DFT results

Q: What does LAK ΔSCF on r²SCAN geometries give for a Ga atom (neighbours O at 1.75, 1.76 and 1.79 Å; nearest metal Ga at 3.04 Å; 2.08 Å from the defect) at an O vacancy (charge +2; the missing O was bonded to 2 Ga and 1 Zn; nearest metals Zn at 1.9 Å, Ga at 2.1 Å, Ga at 2.7 Å, In at 3.6 Å and Ga at 3.8 Å) in InGaZnO₄ (amorphous) (remark: not checked against measurements; a learned potential made the glass; includes a lasting rearrangement of the glass; without the cell's charged background, about 0.2 eV higher per unit of positive charge)?
A: The Ga 2p XPS binding energy shift vs. the mean over Ga atoms in the defect-free film is 0.79 eV.